Calculated properties

formula & space group & case & method & remark & result \\
\hline
ordered Zr0.5Ti0.5O2(001) surface & P2/c, no. 13 & 10.2 Å thick film & DFT-HSE06 & - & EA 3.2 eV \\
NaSbSeTe & R3m & - & DFT-PBEsol & doubtful & directionally averaged hole effective mass (harmonic mean) 0.458 m0 \\
B2 MnPd & Pm-3m & (110) surface, 13.0 Å film & DFT-r2SCAN & not the ground state & magnetic moment 2.3 Bohr magnetons per atom \\
W & - & (110) surface slab, thickness: approx. 11 Å & DFT-PBEsol & - & DOS near E_F (about ±0.2 eV) 0.694 states/eV per atom \\
ordered Hf0.5Zr0.5O2(010) surface & Pmmn, no. 59 & 5.4 Å thick film & DFT-r2SCAN & - & surface energy γ 2.0 J m⁻² \\
In2AlPAs2 & Cm, no. 8 & - & DFT-PBE & - & directionally averaged hole effective mass (harmonic mean) 0.094 m0; isotropic shear modulus μ (Hill approximation) 31.72 GPa; polycrystalline Young's modulus (Hill) 80.53 GPa \\
ordered In0.6Ga0.4P & I-4m2, no. 119 & - & PET-OMAD-S (machine-learned potential) & - & bulk modulus 70 GPa \\
ScCuS2(11-20) surface & P3m1, no. 156 & 7.4 Å thick film & HSEsol & - & EA 3.3 eV \\